First-principles data

compound; space group; theory; result
SnLa2O5; P21/c, #14; r2SCAN meta-GGA; "density 6.38 g/cm³; energy above the lowest-energy combination of other phases 102 meV atom⁻¹; cohesive energy of the solid 6.15 eV atom⁻¹"
CoTcGe4; I4/mcm, #140; r2SCAN meta-GGA; "density 8.35 g/cm³; energy above the lowest-energy combination of other phases 238 meV atom⁻¹; cohesive energy of the solid 4.31 eV atom⁻¹; density of states at the Fermi level 0.56 per eV per atom"
MoZr2Si2; P4/mbm, #127; r2SCAN meta-GGA; "density 6.49 g/cm³; energy above the lowest-energy combination of other phases 8 meV atom⁻¹; cohesive energy of the solid 6.11 eV atom⁻¹; density of states at the Fermi level 0.31 per eV per atom"
VNbO5; Cc, #9; r2SCAN meta-GGA; "density 3.68 g/cm³; energy above the lowest-energy combination of other phases 22 meV atom⁻¹; cohesive energy of the solid 6.31 eV atom⁻¹"